r2SCAN+rVV10 gives a free-standing (-111) film of 6 cation layers cut from monoclinic (P21/c) ZrO2 (bare, doped with 2 La for Zr and 1 O vacancy per 44 Å² cell, dopants in the second cation layer) (remark: not checked against measurements; includes a move of the O vacancy to the surface) a La dissolution energy from hexagonal-phase La2O3, with monoclinic ZrO2 as by-product of 0.534 eV per La and a vacuum-level step change ΔΔE_vac (doped minus undoped, dopant side minus opposite side) of -0.02 eV.
r2SCAN on r2SCAN+rVV10 geometries gives a free-standing (010) slab of polar orthorhombic (Pca21) Hf0.5Zr0.5O2 with 6 cation layers (polar axis c, Hf and Zr in alternate planes, 2×1 cell, bare, doped with 2 La for Hf and 1 O vacancy per 53 Å² cell, dopants in the second cation layer) (remark: not checked against measurements; includes a move of the O vacancy to the surface) a La dissolution energy from hexagonal-phase La2O3, with monoclinic HfO2 as by-product of 0.032 eV per La and a vacuum-level step change ΔΔE_vac (doped minus undoped, dopant side minus opposite side) of -0.72 eV.
PBEsol on r2SCAN+rVV10 geometries gives an isolated slab with 6 metal-atom layers built from bulk P21/c HfO2 in the (111) orientation (La-doped in the top cation layer, 2 La on Hf sites and 1 oxygen vacancy per 49 Å², unpassivated) (remark: not checked against measurements) a La dissolution energy from hexagonal-phase La2O3, with monoclinic HfO2 as by-product of -0.735 eV per La and a vacuum-level step change ΔΔE_vac (doped minus undoped, dopant side minus opposite side) of -0.61 eV.